DFT results

According to r2SCAN meta-GGA, BMoW [Cmcm] has an EPC constant λ of 0.444 and an electronic mean free path at room temperature of 7.656 nm.